Simulation summary

Task: estimate the MACE-MPA-0 (machine-learned potential) result for a neutral B vacancy in hP16-WB3 in P63/mmc (48-atom cell, B-rich).
Answer: formation energy 1.00 eV

Q: What does hybrid DFT (HSE06) give for Rh substituting for Ag in chalcopyrite AgInS2 in I-42d (1 in 8)?
A: The calculated largest eigenvalue gap in the neighborhood of the Fermi level is 0.883 eV, the calculated highest occupied to lowest unoccupied eigenvalue gap is 0.000 eV, the total magnetic moment per cell is 2 μB and the largest local spin magnetic moment μ$_{spin}$ is 1.397 μB.
When undoped AgInS2 (chalcopyrite, I-42d) is measured, the band gap is 1.87 eV (300 K).